Simulation summary

Formula	Case	Functional	Remark	ΔE_B(Hf 4f7/2) relative to the substrate line [eV]	Initial-state component of the Hf 4f7/2 binding energy shift with respect to the substrate line [eV]	Final-state component of the Hf 4f7/2 CLS (referenced to the substrate line) [eV]
OH-terminated m-HfO2(-111) (terminal OH: 2.3 nm⁻², bridging OH: 2.3 nm⁻²)	Hf atom (in HfI3; bonded to 3 I, and to 3 O of the surface) of the adsorbed product of the step O-H* + HfI4 → O-HfI3* + HI, at a coverage of 0.76/nm²	r²SCAN ΔSCF on r²SCAN+rVV10 geometries	its lab check passed, but had no case like this; the product may have lower forms; less sure for a transition metal in a compound	0.33	0.58	-0.25